Computed values

DFT (r2SCAN) run on Rb3Ag3Bi2 [R-3m, no. 166] finished: ρ = 5.89 g cm⁻³, energy above the convex hull of competing phases = -3 meV per atom, cohesion energy = 2.25 eV per atom
DFT (r2SCAN) run on CaAgCuCl4 [Pnma, no. 62] finished: mean atomic volume = 24.5 A^3/atom
r2SCAN+U+rVV10 run on Co2HfSnO6 [Pc, no. 7] finished: ρ = 7.73 g cm⁻³, energy above the convex hull of competing phases = 65 meV per atom
DFT (r2SCAN) run on VRuAs [F-43m, no. 216] finished: bulk elastic modulus = 198 GPa
DFT (r2SCAN) run on In3Ti2N5 [P-3] finished: ρ = 6.41 g cm⁻³, energy above the convex hull of competing phases = 96 meV per atom, cohesion energy = 4.81 eV per atom, density of states at the Fermi level = 0.16 per eV per atom
DFT (r2SCAN) run on Zn3HfO5 [Pca2_1, no. 29] finished: E_form = -2.31 eV per atom
DFT (PBEsol) run on Mn3Al2C [P4132] finished: total magnetic moment per atom = 0.80 Bohr magnetons per atom
hybrid DFT (HSE06) run on VSCl [F-43m, no. 216] finished: calculated E_g^dir = 1.90 eV
DFT (r2SCAN) run on YCu4In [Cmmm, no. 65] finished: total magnetic moment per atom = 0.00 Bohr magnetons per atom
DFT (r2SCAN) run on CoSi (102) [P2_1/c, no. 14], spin-restricted finished: work function = 5.03 eV; vs expt.: CoSi (P213): work function 4.87 eV (polycrystal)
r2SCAN+rVV10 run on Pt3P7 [Pc, no. 7] finished: total magnetic moment per atom = 0.00 Bohr magnetons per atom
DFT (r2SCAN) run on LaNi2Al5 [Immm, no. 71] finished: mean atomic volume = 17.0 A^3/atom
DFT (r2SCAN) run on CrTiTaS2 [I4mm, no. 107] finished: E_form = -0.88 eV per atom
DFT (r2SCAN) run on Li2Hf2IrPtAlSn (103) [I2_12_12_1, no. 24] finished: surface energy per unit area = 1.78 J/m^2
r2SCAN+rVV10 run on Na2BeS2 [Ibam, no. 72] finished: calculated electronic band gap = 4.28 eV
DFT (r2SCAN) run on Ba2CuTaTe5 [C2/m, no. 12] (remark: the magnetic order is undecided) finished: total magnetic moment per atom = 0.00 Bohr magnetons per atom